Formula & Symmetry & Case & Method & Remark & Result \\
\hline
O vacancy decorated with NH near the interface of amorphous HfO$_{2}$ on amorphous InGaZn$_{4}$O$_{7}$ & - & z = 0.6 Å into amorphous InGaZn$_{4}$O$_{7}$, with z = 0 at interface 1 & HSE06 hybrid DFT & one site in one model; one charge is only metastable; the glass itself may hold the carrier; the passivant doesn't stay bonded at the defect; includes a wider rearrangement of the stack; this method missed its lab check & E$_{t}$ − E$_{v}$ (+4/+3), a-InGaZn$_{4}$O$_{7}$ 2.65 eV \\
Ge(100)-(2×1), with one Br on each dimer atom & - & etch step F(g) → F (on its neighbour Ge), with none of the surface's bonds parted (the first reaction of F• near the Ge-Ge back bond of (*Ge)2GeBr2; once the site has reacted with 1 Br2), 1.28 nm² cell & rev-vdW-DF2//r2SCAN+rVV10 & not checked against measurements; includes the strain of a crowded layer; its electronic state is in doubt; one ligand starts as a bridge to another atom & reaction energy from the separated reactants to the product -3.20 eV \\
hydroxylated α-Al$_{2}$O$_{3}$(0001) (15.3 bridging OH/nm²) & - & C atom (in C4H10AlO; bonded to 2 H, O and C) of the adsorbed product of the step O-AlEt2* + H2O2 → O-AlEt(OEt)* + H2O (earlier: AlEt3 monomer binds at O-H and loses Et as C2H6), at a coverage of 0.73/nm² & HSE06 ΔSCF on r2SCAN+rVV10 geometries & its lab check passed, but had no case like this; the product may have lower forms & C 1s core ionization energy (relative to the vacuum level of the surface with no adsorbate, calibrated using one experimental peak) 290.51 eV \\
Mo diffusion along the Σ5 (001) twist grain boundary in fcc Rh & - & - & DFT (PBEsol) & the same calculation in r2SCAN missed its lab check & migration energy of the Mo–vacancy pair on Rh sites along [310] 0.89 eV; migration energy of the Mo–vacancy pair on Rh sites along [$\bar{1}$30] 0.95 eV; Mo interstitial(cy) migration barrier along [310] 0.84 eV; Mo interstitial(cy) migration barrier along [$\bar{1}$30] 0.84 eV \\
homogeneous gas-phase protolytic reaction between Hf(CH$_{3}$O)$_{2}$Cl$_{2}$ and CH$_{3}$OH producing Hf(CH$_{3}$O)$_{3}$Cl and HCl & - & - & ωB97M-V//ωB97X-D3(BJ) & - & Eckart tunneling correction factor for the highest transition state at 100 °C 1; Eckart tunneling correction factor for the highest transition state at 200 °C 1; Eckart tunneling correction factor for the highest transition state at 300 °C 1; Eckart tunneling correction factor for the highest transition state at 400 °C 1 \\
ZnO & - & Mo replacing Zn, charge +3, spin 1/2, about Cs symmetry, nucleus: O with 3 Zn at 1.95 to 1.98 Å and 1 Mo at 2.16 Å, 2.16 Å from the atom with the most spin & DD-PBE0 on HSE06 geometries & - & ¹⁷O Fermi contact term 2.35 MHz; ¹⁷O anisotropic hfi parameter (A∥ − a)/2 -1.86 MHz; atomic spin population (Voronoi partitioning) 0.016 electrons \\
reaction 3 Ni(s) + SiH4(g) → Ni3Si(s) + 2 H2(g) & - & - & rev-vdW-DF2 & not checked against measurements & E$_{elec}$(products) − E$_{elec}$(reactants) -2.02 eV; free energy of reaction, ΔG$_{r}$, at 200 °C and a partial pressure of 1 bar for each gas -2.55 eV; free energy of reaction, ΔG$_{r}$, at 300 °C and a partial pressure of 1 bar for each gas -2.65 eV; free energy of reaction, ΔG$_{r}$, at 400 °C and a partial pressure of 1 bar for each gas -2.76 eV \\
heavily doped ZnTe (F-43m) with 3.12% substitution of Te by Sb ([Sb] = 5.6×10²⁰ cm⁻³) & - & neutral dopant repeated periodically, cell clamped at the dopant-free r2SCAN+rVV10 lattice, SO coupling ignored & TASK on r2SCAN geometries & the same calculation in HSE06 missed its lab check & calculated band gap change of the undoped host at the same hole concentration in a jellium background 0.012 eV; shift of the absorption edge to higher energy in the dopant-free host with the same number of holes in jellium 0.293 eV; optical mass of the pristine host at the same hole density with compensating jellium 0.520 m₀; unscreened ħω_p (undoped host, same hole concentration in jellium) 1.21 eV \\
bare m-ZrO$_{2}$(001) + 2.8 HF(ads)/nm² in a rearranged geometry & - & 1.07 nm² surface cell & r2SCAN+rVV10 & a rebuilt layer, which a real surface needn't reach & ΔE$_{vac}$ vs. the unmodified surface (referenced to the potential deep in the slab) -0.37 eV \\
elementary step CH$_{3}$CH$_{2}$I* → CH$_{3}$CHI* + H* on PF$_{3}$-covered Ir(111) with 2.9 preadsorbed PF$_{3}$ per nm² & - & surface cell area 1.03 nm² & harmonic transition-state theory on r2SCAN+rVV10//rev-vdW-DF2 & the same calculation in rev-vdW-DF2 missed its lab check on clean surfaces' barriers; any barrier to entering the layer is left out; further bonds break past the saddle & log10 of the probability of reaction per impinging gas molecule at 300 °C, provided the layer does not block it -0.1 \\
InP & - & Ge replacing P, charge 0, spin 1/2, about C1 symmetry, nucleus: P with 4 In at 2.55 to 2.57 Å, 4.25 Å from the atom with the most spin & HSE06 hybrid DFT & sensitive to the k-mesh; the isotropic part lacks core polarization & eigenvalue of A(³¹P) closest to zero -2.10 MHz; ³¹P principal hyperfine coupling constant (intermediate in magnitude) -4.43 MHz; largest-magnitude principal value of the ³¹P hyperfine tensor 50.0 MHz \\
amorphous indium zinc oxide with an atomic In:Zn ratio of 2:1 & - & O atom (bonded to 2 In and 2 Zn; 3.28 Å from the defect) at an O vacancy holding one H (charge +1; as H on metal; the missing O was bonded to 4 In; nearest metals In at 1.9 Å, In at 2.4 Å, In at 2.4 Å, In at 2.8 Å and Zn at 3.5 Å) & r2SCAN meta-GGA & not checked against measurements; a learned potential made the glass; without the cell's charged background, about 0.2 eV higher per unit of positive charge; with the core hole its sign may differ & initial-state O 1s core-level binding energy shift relative to the O average in the defect-free film 0.10 eV; change in the atom's initial-state O 1s binding energy on introducing the defect -0.05 eV \\
product complex for the gas-phase protonolysis reaction RhF$_{6}$ + HCOOH → Rh(HCOO)F$_{5}$ + HF & - & spin quartet & PW6B95-D3(BJ)//ωB97X-D3(BJ) & not checked against measurements & H − H(separated reactants) at 298 K -103.6 kJ mol⁻¹ \\
4H-SiC & - & P–Cl defect pair (P$_{Si}$–Cl$_{C}$), most stable configuration of each charge state & HSE06 hybrid DFT & its two charges lie on unlike sites or axes; not checked against measurements & Fermi level above E$_{V}$ at which the stable charge state changes between +2 and +1, for a hydrostatic volume change of -1.5% 2.314 eV; Fermi level above E$_{V}$ at which the stable charge state changes between +2 and +1, for a hydrostatic volume change of +1.5% 2.273 eV; (+2/+1) charge transition level above the VBM at -2% biaxial strain in the (001) plane 2.058 eV; ε(+2/+1) − E$_{VBM}$ for the lowest-energy orientation under [100] uniaxial stress at -1% strain 2.223 eV; ε(+2/+1) − E$_{VBM}$ for the lowest-energy orientation under [100] uniaxial stress at +1% strain 2.296 eV \\
amorphous In-Ga-Zn oxide (In:Ga:Zn = 3:2:1) & - & O atom (bonded to 1 In and 2 Ga; 2.76 Å from the defect) at an O vacancy (charge 0; the missing O was bonded to 1 In and 2 Ga; nearest metals Ga at 1.5 Å, In at 1.9 Å, Ga at 2.2 Å, Ga at 3.4 Å and Ga at 3.5 Å) & LAK on r2SCAN geometries & such values missed their lab check; a learned potential made the glass & ¹⁷O C_Q 4.01 MHz \\
pristine (111) facet of Ni & - & ordered monolayer of the carboxylic acid C12H24O2 (R-COOH → RCOO* + ½ H2, R = undecyl), surface density 4.81 molecules per nm², 1 in each cell & rev-vdW-DF2 & - & total number of gauche linkages in the tails 0 per cell; average number of bonds between adsorbate and surface, N$_{b}$ 2 per molecule; average length of the bonds between the molecule's oxygen and surface nickel 1.94 Å \\
ordered Hf$_{0.5}$Zr$_{0.5}$O$_{2}$ & Pc, no. 7 & Ta replacing Hf, polar orthorhombic phase, Hf and Zr in alternate (001) planes, charge -1, spin 1, about C1 symmetry, nucleus: Ta with 7 O at 2.11 to 2.30 Å, part of the defect and with the most spin & HSE06 hybrid DFT & transition-metal guests' couplings missed their lab check; much of the isotropic part may be the PAW potential's error; the PAW potential made test molecules' isotropic parts too large; the orbital term is left out, and may be large; the isotropic part lacks core polarization; in a test radical the isotropic part was over 25% off the all-electron value & isotropic hyperfine coupling constant of ¹⁸¹Ta -433 MHz \\
Si(100)-(2×1), with one I on each dimer atom & - & etch step (*Si)2(*SiI)SiI + HF(g) → (*Si)2SiIF + *SiHI (HF breaking the Si-Si dimer bond), 1.18 nm² cell & rev-vdW-DF2//r2SCAN+rVV10 & not checked against measurements; includes the strain of a crowded layer & initial-state adsorption energy E$_{ad}$ (negative for binding) -0.21 eV; reaction energy from separated reactants to product 0.22 eV \\
near-interfacial nitrogen vacancy in the Al$_{2}$O$_{3}$/Al$_{0.25}$Ga$_{0.75}$N(0001) system & - & d = 3.5 Å from interface 2 into Al$_{0.25}$Ga$_{0.75}$N, (000$\bar{1}$) N-face of Al$_{0.25}$Ga$_{0.75}$N abutting Al$_{2}$O$_{3}$, NN: 4 Ga & HISS & one site in one model; the same calculation in HSE06 missed its lab check & E(+1/-1) − E$_{V}$, with E$_{V}$ of Al$_{0.25}$Ga$_{0.75}$N 3.88 eV \\
uncovered Pt(111) surface & - & reaction W(CO)6 → W(CO)5* + CO* (dissociative adsorption), 1.07 nm² surface cell & r2SCAN+rVV10 & its electronic state is in doubt & Bader charge on the reacting Pt atom in the transition state 0.01 e; Bader charge on the reacting W atom in the transition state 1.57 e; Bader charge on the reacting C atom in the transition state 1.03 e \\
amorphous mixed oxide of indium, gallium and zinc in the atomic proportions 5:1:6 & - & O atom (bonded to 1 In and 3 Zn at 1.95 to 2.29 Å), quenched sample no. 5, free of defects & HSE06 on r2SCAN geometries & such values missed their lab check; a learned potential made the glass & ¹⁷O C_Q 4.00 MHz \\
Zn_2 on clean β-Mo$_{2}$N(001) & - & most stable flat-lying geometry & DFT (PBEsol) & - & shortest Zn-Zn distance in the cluster 2.72 Å; closest contact with a surface N atom 2.09 Å; Bader net charge on the supported cluster (positive = electron-deficient) -0.06 e; net spin magnetization of the cluster by Hirshfeld partitioning 0.0 μB; adhesion energy relative to the free cluster frozen in its supported geometry (positive = bound) 2.92 eV \\
reactant complex of the gas-phase ligand exchange MoCp2Cl2 + AlCl3 → MoCpCl3 + AlCpCl2 & - & spin singlet & PW6B95-D3(BJ)//ωB97X-D3(BJ) & not checked against measurements; spin-contaminated & H − H(separated reactants) at 298 K -159.3 kJ mol⁻¹ \\
AlN & - & vacancy–Be defect pair (V$_{N}$–Be$_{Al}$), charge 0, atom: N with 1 Be at 1.71 Å and 3 Al at 1.88 Å, 1.7 Å from the defect & r2SCAN ΔSCF & such values missed their lab check & change in nitrogen 1s binding energy from its perfect-crystal value -0.23 eV; initial-state contribution to the N 1s core-level shift relative to the perfect crystal -0.17 eV; final-state contribution to the N 1s core-level shift relative to the perfect crystal -0.06 eV \\
TS of the addition channel leading to MoO(OH)BrCl$_{2}$ in the gas-phase reaction of MoO$_{2}$Cl$_{2}$ with HBr & - & on the S = 0 spin surface & ωB97X-D3(BJ) & - & interatomic distance R(H-Br) of the cleaving bond 1.74 Å; Mayer bond order of the breaking H–Br bond 0.45; Mo···Br separation in the nascent bond 2.92 Å; forming-bond Mo-Br Mayer BO 0.51; H···O separation in the nascent bond 1.18 Å; forming-bond H-O Mayer BO 0.47 \\
one Cl$_{2}$ molecule on free-standing monolayer h-BN, 13-atom hole (three rings about one B), 9 rim atoms each with one H & - & - & r2SCAN+rVV10 & r2SCAN+rVV10 missed its lab check on the few such cases measured & adsorption energy E$_{ads}$ in the physisorbed state (negative when bound) -0.340 eV \\
antipolar orthorhombic (Pbca) HfO$_{2}$ doped with 12.5 cat.% Y, charge-compensated by oxygen vacancies on 3.12% of the O sites & - & epitaxially strained to the (001) plane of the polar phase at -2% biaxial strain, in its own lowest-energy orientation, single Hf$_{28}$Y$_{4}$O$_{62}$ SQS & r2SCAN+rVV10 & - & effective coordination number of yttrium 6.7; mean bond length at Y sites 2.278 Å; effective coordination number of hafnium 6.6; mean bond length at Hf sites 2.122 Å; effective coordination number of oxygen 3.4; mean bond length at O sites 2.133 Å \\
β-PbF2(111) & - & reaction Pb* + 2 F* + TMEDA(g) → Pb vacancy + PbF2(TMEDA)(g) (TMEDA = tetramethylethylenediamine) at a top Pb atom (originally bonded to 7 F), 1.35 nm² cell & r2SCAN+rVV10 & not checked against measurements; the vacancy's form may be peculiar to r2SCAN+rVV10 & overall reaction energy, normalized per atom removed 1.36 eV \\
a-SiO$_{2}$ surface, F surface density 4.1 nm⁻² & - & ligand transfer F* + SiHCl(CH3)2 → H* + SiFCl(CH3)2, which hands H to a top Si atom (originally bonded to 3 O and 1 F), 1.45 nm² surface cell & ωB97M-V//r2SCAN+rVV10 with a CCSD(T) cluster correction & not checked against measurements; one patch of a glass that a learned potential made; the surface is metastable, as it has a lower form & binding energy of the reactant on the surface before reaction (negative if bound) -0.49 eV; energy of the separated products relative to the separated reactants 0.01 eV; reaction energy with products still adsorbed, relative to the separated reactants -0.42 eV; ΔE$_{des}$ of the gaseous product 0.42 eV \\
hydroxylated m-HfO$_{2}$($\bar{1}$11) slab carrying 2.3 terminal OH, 2.3 bridging OH and 2.3 H$_{2}$O per square nanometre & - & reaction O-H* + SiCl4 → O-SiCl3* + HCl (first ligand exchange), 1.31 nm² supercell & r2SCAN+rVV10 & other bonds change too; the saddle covers only part of the step & vibrational zero-point contribution to the energy barrier from the adsorbed state -0.05 eV; ZPE(TS) − ZPE(separated reactants) -0.02 eV \\
hexagonal La2O3 & P-3m1 & Co on La's site, net spin 5 μB at charge +1 and 4 μB at charge 0 & r2SCAN meta-GGA & such energies were too low in their lab check & vertical emission energy for radiative capture of an electron by the defect in charge state +1 2.37 eV; vertical optical transition energy for electron ionization at q = 0 4.19 eV \\
beta-Si$_{3}$N$_{4}$ & - & P replacing N, Wyckoff 6h (N), charge -2, P off-centre, without free-carrier scattering, 1e20 cm⁻³ defects, averaged over crystal directions & PBEsol (partly with r2SCAN force constants) + T-matrix and Boltzmann transport & the same calculation in r2SCAN missed its lab check on dopants that give free carriers; the defect's scattering is probably a little low; this method makes the pure crystal's conductivity far too high & thermal resistivity increment ΔW (300 K) 8.8 m K/kW \\